Simulation summary

compound & symmetry & case & method & electron affinity χ [eV] \\
\hline
Ge$_2$NI & Pmn2$_1$ & two-dimensional crystal, 1L nanosheet & HSE06@PBE & 4.07 \\